First-principles data

[Ru(SO4)(H2O)5] in water, octahedral, singlet, ligand bound by 1 sulfuryl O; ligand, in any protonation state: sulfate
functional: B3LYP-D4/C-PCM with 12 explicit outer waters
mean bond length from Ru to the ligand's sulfuryl O: 2.115 Å
mean bond length ⟨Ru–Ow⟩: 2.158 Å
H-bond count with outer waters (solute as donor): 8
no. of H-bonds accepted from outer H₂O: 8